Calculated properties

r2SCAN gives a P-vacancy complex in diamond-cubic Ge (exp. lattice, q = -3, C3v) a mean bond length d_P–Ge from the defect P to its 3 nearest Ge atoms (64-atom host supercell, 1×1×1 k-mesh) of 2.387 Å and a total magnetic moment (spin contribution) of 0 μ_B.